methylated amorphous SiO2 with 2.8 Si-CH3/nm² and 1.4 OH/nm² (model of SiOCH), SiCl4 adsorbed, surface cell area 1.45 nm² by ωB97M-V//r2SCAN+rVV10 (remark: not checked against measurements; one patch of a glass that a learned potential made; the slab may have a lower form) => molecular ΔE_ads (negative for binding) -0.50 eV
β-Si3N4, antimony atom occupying a silicon lattice site (Sb_Si), overall spin moment 1 μB when the defect charge is 0, 0 μB when it is -1, metastable arrangement when it is -1 by DD-r2SCAN (remark: one charge is never the lowest (negative U); such barriers missed their lab check, and real ones can be far lower) => E_b,n (classical, CC diagram, q = 0 before capture) 0.76 eV, Marcus electron-capture barrier, q = 0 0.45 eV, nonradiative hole capture barrier in the Marcus approximation, charge state -1 before capture 2.09 eV
amorphous HfO2 with 6.7 OH per nm², reaction BuPO3H2 → O2P(OH)Bu* + H* (by O-H scission; BuPO3H2 = butylphosphonic acid), 1.19 nm² cell by rev-vdW-DF2//r2SCAN+rVV10 (remark: not checked against measurements; one patch of a glass that a learned potential made) => adsorbed-product state energy with respect to the isolated reactants -1.99 eV
Ru(0001) surface covered by disordered RuO2 with 3.8 OH/nm² (Ru native-oxide model), reaction Ru(EtCp)2 → C14H17Ru* + H* (by C-H scission; Ru(EtCp)2 = bis(ethylcyclopentadienyl)ruthenium) at a full inhibitor layer of (dimethylamino)trimethylsilane (bound by SiMe3(NMe2) + H* → SiC3H9* + C2H7N; 2.5 per nm²), surface cell area 1.57 nm² by rev-vdW-DF2//r2SCAN+rVV10 (remark: not checked against measurements; a product has no bond to the surface, and might desorb; its electronic state is in doubt; one patch of a glass that a learned potential made) => adsorbed-product state energy with respect to the isolated reactants 1.53 eV
pyrite-type NiAs2 (No. 205), r2SCAN-relaxed structure by LAK + Boltzmann transport with a constant mean free path (remark: the same calculation in r2SCAN missed its lab check) => weak-field ordinary Hall coefficient at 295 K 34.6 ×10⁻¹⁰ m³/C
polar Pca2₁ HfO2 with cation-site Y and anion-site F fractions of 3.12% and 1.56% respectively, σ = 0, one Hf31YO63F SQS supercell, coherent polarization reversal with polar/spacer layer exchange by r2SCAN+rVV10 (remark: not checked against measurements; another path to the same state is lower) => ferroelectric switching barrier 96.5 meV per formula unit
SiF2/NbSi2(10-12) (Si-terminated) by optB88-vdW//rev-vdW-DF2 (remark: the same calculation in rev-vdW-DF2 missed its lab check) => adsorption energy (negative values indicate binding) -1.76 eV, formation energy relative to HF(g), SiH4(g) and H2(g) -2.95 eV
CHCHCHC(ads) on TiSi2(021) (C49 structure, Si termination, a < c < b) by RPBE//rev-vdW-DF2 (remark: the same calculation in rev-vdW-DF2 missed its lab check) => E_f (vs. CH4(g), H2(g)) 5.81 eV
a-InGaZnO (In:Ga:Zn = 10:1:1), O atom (bonded to 4 In; 3.74 Å from the defect) at interstitial H (charge +1; as a hydroxyl; nearest metals In at 2.6 Å, In at 2.6 Å, In at 3.0 Å, In at 3.1 Å and In at 3.2 Å) by LAK on r2SCAN geometries (remark: such values missed their lab check; a learned potential made the glass; includes a lasting rearrangement of the glass) => oxygen-17 quadrupolar coupling C_Q 1.08 MHz
amorphous InGaZnO4 of low density (5.53 g/cm³), O atom (bonded to 1 In, 1 Ga and 1 Zn; 3.86 Å from the defect) at an O vacancy (charge 0; the missing O was bonded to 1 In and 2 Ga; nearest metals Ga at 1.5 Å, In at 1.7 Å, Ga at 2.5 Å, Zn at 3.3 Å and In at 3.4 Å) by HSE06 on r2SCAN geometries (remark: such values missed their lab check; a learned potential made the glass) => oxygen-17 quadrupolar coupling C_Q 5.37 MHz
(2×1)-reconstructed Si(100) carrying one F on every dimer atom, etch step (*Si)2(*SiF)Si• + ClF3(g) → (*Si)2(*SiF)SiF + ClF2(g) (the dangling bond taking F from ClF3), 1.18 nm² supercell by r2SCAN+rVV10 => zero-point vibrational energy correction to the adsorption energy before reaction 0.02 eV
clean Ru(0001) surface, Si atom (bonded to 4 O) of intact adsorbed Si(OEt)4, coverage 0.99 × 10¹⁴ cm⁻² by RPBE ΔSCF on r2SCAN+rVV10 geometries (remark: its lab check passed, but had no case like this; the hole is probably overscreened in this small cell) => Fermi-referenced Si 2p3/2 XPS binding energy calibrated to a single measured peak 103.32 eV